Simulation summary

KAg₃Se₂ (space group C2/m, No. 12) was studied in SevenNet-0 (machine-learned potential), where its formation energy equals -0.43 eV per atom.